rhombohedral ordered Mg0.4Cd0.6S0.2Se0.8 [R3m] ((0001)-plane biaxial strain: +0.75%) was studied in r²SCAN+D3(BJ), where its calculated band gap equals 1.61 eV.
WMo3 [C2/m] was studied in PBEsol, where its density of states within about 0.4 eV of the Fermi level equals 0.619 states/eV per atom.